Calculated properties

Within PET-OMat-S (machine-learned potential), a neutral titanium monovacancy (3-fold site) in Ti8CN4 (R-3m) (26-atom cell, from the pure elements) is found to have an energy of formation of 2.68 eV. UAs (Fm-3m) was studied in HISS, where its calculated bandgap equals 0.00 eV. Measurements on it find a band gap of 0 eV (a metal, no gap). A barium dopant on a calcium site (14-fold site) in Ca2PdAu3In2 (P3m1) (1 in 8) was studied in PET-MAD-S 1.6 (machine-learned potential), where its substitution energy equals 0.59 eV. Within PBEsol, ordered Cs0.5Rb1.5CdSnTe4 (P222) is found to have a directionally averaged hole effective mass (harmonic mean) of 0.562 m₀ and an energy relative to the composition-weighted average of Rb2CdSnTe4 and Cs2CdSnTe4 in their I-42m forms of 1.774 meV/atom. Within PET-OMat-S (machine-learned potential), Mo2CoNi2Si4 (Imm2) is found to have a bulk modulus B of 170 GPa. Within HSE06, a neutral silver monovacancy (12-fold site) in SrAg5Al7 (Cm) (26-atom cell) is found to have a DOS within ~0.4 eV of EF of 0.228 states/eV per atom. Within r2SCAN, the (100) surface of Ag2Zn3Ga2 (C2/m) (17.3 Å film) is found to have a surface energy per unit area of 0.96 J m⁻². Within r2SCAN, a two-dimensional crystal of Pt3S2Te3Se (remark: doubtful) is found to have an electron affinity χ of 4.55 eV. Within AM05, neutral antisite zinc on the iridium sublattice in Sc4IrNi2Zn (R-3m) (32-atom cell) is found to have a DOS within ~0.4 eV of EF of 0.707 states/eV per atom. Ca5Zn4Ga (P4/mmm) was studied in HSE06 (remark: doubtful: it includes the strain energy of another functional's geometry), where its enthalpy of formation equals -0.23 eV per atom. Within PET-OMat-S (machine-learned potential), the (100) surface of CuAl2AsSe2 (I-4m2) (7.9 Å film) is found to have a surface energy per unit area of 0.49 J m⁻². A neutral nickel monovacancy in Rb2CdNiF6 (Fm-3m) (40-atom cell) was studied in PBEsol+DMFT (remark: not the ground state), where its maximum long-time d-shell magnetic moment in the paramagnetic phase equals 1.744 μB and its largest instantaneous d-shell moment m_inst equals 1.832 μB.